Calculated properties

At the GGA-PBEsol level, column-ordered wurtzite AlN with dopants occupying complete c-axis columns (Mg on 25% and Zr on 25% of all cation sites) (stress-free, Al24Mg12Zr12N48 cell) shows a static dielectric constant perpendicular to c at fixed strain of 10.34 and a static k value along c at fixed strain of 18.43.